Calculated properties

Q: What does HSE06 on r2SCAN+rVV10 geometries give for the 180° domain wall on (11-20) in R3c LiNbO3 (the Y wall, at +2% biaxial strain across the polar axis) (remark: not checked against measurements)?
A: The calculated energy gap (of a single domain, on the supercell's k-mesh) is 4.97 eV, the calculated energy gap (with the walls, on the supercell's k-mesh) is 4.48 eV, the valence band maximum relative to that of a single domain is 0.06 eV and the conduction band edge energy referenced to the single-domain conduction band edge is -0.44 eV.

Q: What does LDA give for monoclinic (P21/c) ZrO2 with Ba on 3.12% of the cation sites and compensating vacancies on 1.56% of the O sites (clamped to the polar phase's (001) plane at -2% biaxial strain, in its own lowest orientation, one quasi-random Zr31BaO63 cell) (remark: not checked against measurements)?
A: The calculated energy gap (counting any defect levels) is 3.66 eV.

Q: What does LDA give for polar orthorhombic (Pca21) ZrO2 with Ga on 12.5% of the cation sites and F on 6.25% of the anion sites (stress-free, one quasi-random Zr28Ga4O60F4 cell) (remark: not checked against measurements)?
A: The calculated energy gap (counting any defect levels) is 3.86 eV.

Q: What does HSE give for t-ZrO2:Sb (P42/nmc) with 12.5% Sb on the cation sublattice and 3.12% charge-compensating V_O on the O sublattice (σ = 0, single SQS configuration, Zr28Sb4O62) (remark: not checked against measurements; the tetragonal cell is distorted, and is tetragonal only on average)?
A: The calculated energy gap (counting any defect levels) is 3.83 eV.

Task: estimate the HSE06 on r2SCAN+rVV10 geometries result for Pca2_1 HfO2:(Gd,Ce) with 6.25% Gd and 3.12% Ce on the cation sublattice and 1.56% charge-compensating V_O on the O sublattice (fully relaxed, one Hf29Gd2CeO63 SQS, uniform switching through the tetragonal P4_2/nmc structure) (remark: 4f levels left out).
Answer: calculated energy gap (at the transition state) 4.05 eV

Q: What does HSE06 on r2SCAN+rVV10 geometries give for polar o-ZrO2 with 6.25% of the cations replaced by Mg and 3.12% of the O sites left vacant as compensation (σ = 0, single SQS configuration, Zr30Mg2O62) (remark: not checked against measurements)?
A: The calculated energy gap (counting any defect levels) is 5.25 eV.

Task: estimate the GGA-PBEsol result for orthorhombic Pca2₁ ZrO2 (+2% biaxial strain in the (001) plane of the film) (remark: not checked against measurements).
Answer: calculated energy gap 3.88 eV

Q: What does HSE06 on r2SCAN+rVV10 geometries give for wurtzite Al0.67Sc0.33N with Mg on 8.33% of the cation sites and Hf on 8.33% of the cation sites (stress-free, one quasi-random Al24Sc16Hf4Mg4N48 cell, lowest unconstrained path found for polarization reversal in 48 formula units)?
A: The calculated energy gap (at the transition state) is 2.33 eV.

Task: estimate the HSE06 on r2SCAN+rVV10 geometries result for (Mg, W) co-doped anatase TiO2 (1 Mg_Ti + 1 W_Ti in 8 f.u.) (energetically most favorable arrangement found, stress-free cell (P-42m)) (remark: not checked against measurements).
Answer: calculated energy gap 3.71 eV

Q: What does HSE give for monoclinic (P21/c) HfO2 with Nb on 12.5% of cation sites and N on 6.25% of anion sites (σ = 0, single SQS configuration, Hf28Nb4O60N4) (remark: not checked against measurements)?
A: The calculated energy gap (counting any defect levels) is 4.15 eV.

Task: estimate the HSE06 on r2SCAN+rVV10 geometries result for magnesium- and tantalum-codoped wurtzite AlN, with 16.7% and 8.33% of cation sites occupied, respectively ((0001) epitaxial film, -3% biaxial strain, alloy modeled by one Al36Mg8Ta4N48 SQS) (remark: this method missed its lab check).
Answer: calculated energy gap (counting any defect levels) 2.83 eV

Task: estimate the HSE06 on r2SCAN+rVV10 geometries result for Y/Ta co-substituted Pca2₁ ZrO2 (Y on 3.12% of cation sites, Ta on 3.12% of cation sites) (σ = 0, single SQS configuration, Zr30YTaO64) (remark: not checked against measurements).
Answer: calculated energy gap (counting any defect levels) 5.26 eV

Q: What does HSE06 on r2SCAN+rVV10 geometries give for Ruddlesden-Popper Ba2ZrO4 (I4/mmm) (remark: functionals give different space groups)?
A: The calculated energy gap is 4.64 eV.

Task: estimate the r²SCAN result for polar o-Hf0.5Zr0.5O2 with 6.25% of the cations replaced by Y and 1.56% of the O sites left vacant as compensation (lattice-matched to the polar phase's (001) plane under -3% biaxial strain, own minimum-energy orientation, cation disorder from a single Hf15Zr15Y2O63 SQS) (remark: not checked against measurements).
Answer: calculated energy gap (counting any defect levels) 3.93 eV

Q: What does HSE give for tin-doped monoclinic ZrO2, S.G. P21/c, 3.12% cation-site doping, 3.12% of O sites vacant and uncompensated (σ = 0, single SQS configuration, Zr31SnO62) (remark: not checked against measurements)?
A: The calculated energy gap (counting any defect levels) is 2.43 eV.

Q: What does LDA give for Hf0.5Zr0.5O2:Sr (6.25 cat%) in the monoclinic P21/c phase with compensating V_O on 3.12% of sites (lattice-matched to the polar phase's (111) plane under 0% biaxial strain, own minimum-energy orientation, cation disorder from a single Hf15Zr15Sr2O62 SQS) (remark: not checked against measurements; the monoclinic phase is strongly distorted)?
A: The calculated energy gap (counting any defect levels) is 3.60 eV.

Q: What does GGA-PBEsol give for Y/Ta co-substituted Pca2₁ Hf0.5Zr0.5O2 (Y on 6.25% of cation sites, Ta on 6.25% of cation sites) ((001) epitaxial film, -2% biaxial strain, alloy modeled by one Hf14Zr14Y2Ta2O64 SQS) (remark: not checked against measurements)?
A: The calculated energy gap (counting any defect levels) is 3.68 eV.

Task: estimate the HSE06 on r2SCAN+rVV10 geometries result for polar o-Hf0.5Zr0.5O2 with 3.12% of the cations replaced by Zn and 1.56% of the O sites left vacant as compensation ((001) epitaxial film, +2% biaxial strain, alloy modeled by one Zr16Hf15ZnO63 SQS) (remark: not checked against measurements).
Answer: calculated energy gap (counting any defect levels) 5.08 eV

Q: What does GGA-PBEsol give for tetragonal (P42/nmc) HfO2 with Gd on 6.25% of the cation sites and compensating vacancies on 1.56% of the O sites (clamped to the polar phase's (111) plane at +1% biaxial strain, in its own lowest orientation, one quasi-random Hf30Gd2O63 cell) (remark: not checked against measurements; the tetragonal cell is distorted, and is tetragonal only on average; 4f levels left out)?
A: The calculated energy gap (counting any defect levels) is 4.29 eV.

Q: What does HSE06 on r2SCAN+rVV10 geometries give for perovskite CaTiO3:La,Al (3 La_Ca + 3 Al_Ti per 8 f.u.) (one special quasirandom structure, stress-free, space group P1) (remark: not checked against measurements)?
A: The calculated energy gap is 3.68 eV.

Task: estimate the LDA result for the tetragonal P42/nmc phase of ZrO2 with Al (12.5% of cation sites) and Ti (6.25% of cation sites), charge-balanced by vacancies on 3.12% of the O sublattice (σ = 0, single SQS configuration, Zr26Al4Ti2O62) (remark: not checked against measurements).
Answer: calculated energy gap (counting any defect levels) 3.18 eV

Task: estimate the DD-PBE0 on r2SCAN+rVV10 geometries result for Mg/Ta-substituted SrHfO3 in the perovskite structure (1 Hf-site Mg and 2 Hf-site Ta per 8 f.u.) (energetically most favorable arrangement found, stress-free cell (P-1)) (remark: not checked against measurements).
Answer: calculated energy gap 5.57 eV

Task: estimate the HSE06 on r2SCAN+rVV10 geometries result for yttrium-doped wurtzite Al0.83Sc0.17N (2.08% of cation sites) (cell relaxed to zero stress, single Al39Sc8YN48 SQS, all units switched together via the layered hexagonal phase).
Answer: calculated energy gap (at the transition state) 3.51 eV

Task: estimate the r²SCAN result for non-polar orthorhombic (Pbcn) HfO2 with La on 12.5% of the cation sites and compensating vacancies on 3.12% of the O sites (stress-free, one quasi-random Hf28La4O62 cell) (remark: not checked against measurements).
Answer: calculated energy gap (counting any defect levels) 3.99 eV